AlInAs2(001) [zincblende (100)] on Sr3P4(110) by r2SCAN+rVV10 with HSE06 band edges => VBO (AlInAs2 − Sr3P4) 0.787 eV, CBO (AlInAs2 − Sr3P4) 0.685 eV
SiC(110) (F-43m) on TlAlF4(001) by r2SCAN+rVV10 with HSE06 band edges => VBO (SiC − TlAlF4) 0.623 eV, CBO (SiC − TlAlF4) -2.42 eV
P-3m1 SrMg2Bi2(10-11) on Cmc21 Ag2GeS3(100) by r2SCAN+rVV10 with HSE06 band edges => VBO (SrMg2Bi2 − Ag2GeS3) 1.64 eV, CBO (SrMg2Bi2 − Ag2GeS3) 0.584 eV
Ia-3 Pr2O3(110) on F-43m GaP(110) by r2SCAN+rVV10 with HSE06 band edges (remark: 4f levels left out) => VBO (Pr2O3 − GaP) -2.60 eV, CBO (Pr2O3 − GaP) 0.232 eV